Simulation summary

DFT-r2SCAN run on Rh2Ir in Immm, orthorhombic finished: interband contribution to ε2 at 0.5 eV = 234, interband contribution to ε2 at 0.75 eV = 89, interband contribution to ε2 at 1 eV = 61, interband contribution to ε2 at 1.25 eV = 53, interband contribution to ε2 at 1.5 eV = 49, interband contribution to ε2 at 2 eV = 36
r2SCAN+rVV10 run on La3P2 in P-3m1, trigonal finished: interband contribution to ε2 at 3 eV = 10, interband contribution to ε2 at 5 eV = 6.6
DFT-r2SCAN run on Au2TiAl in P4/mmm, tetragonal finished: interband contribution to ε2 at 3 eV = 13, interband contribution to ε2 at 5 eV = 6.1
DFT-r2SCAN run on Ni2Cu3Zn4 in C2/m, monoclinic finished: interband contribution to ε2 at 0.5 eV = 62, interband contribution to ε2 at 0.75 eV = 40, interband contribution to ε2 at 1 eV = 26, interband contribution to ε2 at 1.25 eV = 18, interband contribution to ε2 at 1.5 eV = 13, interband contribution to ε2 at 2 eV = 11
DFT-r2SCAN run on RhPd3Si4 in Pm finished: interband contribution to ε2 at 0.5 eV = 41, interband contribution to ε2 at 0.75 eV = 15, interband contribution to ε2 at 1 eV = 9.6, interband contribution to ε2 at 1.25 eV = 12, interband contribution to ε2 at 1.5 eV = 14, interband contribution to ε2 at 2 eV = 16
DFT-r2SCAN run on TaNb2W3 in P4/mmm, tetragonal finished: interband contribution to ε2 at 3 eV = 19, interband contribution to ε2 at 5 eV = 24
DFT-r2SCAN run on HfV4W in F-43m, cubic finished: interband contribution to ε2 at 3 eV = 17, interband contribution to ε2 at 5 eV = 11
DFT-r2SCAN run on MnCo5 in Cmmm, orthorhombic finished: interband contribution to ε2 at 0.5 eV = 60, interband contribution to ε2 at 0.75 eV = 28, interband contribution to ε2 at 1 eV = 20, interband contribution to ε2 at 1.25 eV = 16, interband contribution to ε2 at 1.5 eV = 15, interband contribution to ε2 at 2 eV = 21